DFT results

| compound | symmetry | method | result |
|---|---|---|---|
| Ta4GaP | P4/mcc, no. 124 | r2SCAN | maximum ρλ over the transport axes 27.0 ×10⁻¹⁶ Ω m² |
| FrRbSeO3 | P-3m1 | r2SCAN | ab-plane hole mass 11 mₑ; c-axis hole effective mass 1.4 mₑ |
| HfZr3BN3 | Pm-3m, no. 221 | r2SCAN | unscreened Drude plasma energy 5.46 eV; energy of the lowest-lying plasmon 16.22 eV; −ε′/ε″ (633 nm) 0.25; solar absorptance at zero transmittance 41 %; luminous transmittance of a 10 nm thick film 43 %; mean ε2 over 800–2500 nm (interband only, no Drude term) 27 |
| Ca4Ga2N | I4_1/amd, no. 141 | r2SCAN | number of electrons in occupied 4s states per Ga atom 1.5; Ga 4s-band center vs. E_F (occupied states) -5.60 eV; number of electrons in occupied 4p states per Ga atom 3.0; Ga 4p-band center vs. E_F (occupied states) -1.18 eV; number of electrons in occupied 2p states per N atom 4.9; N 2p-band center vs. E_F (occupied states) -2.29 eV |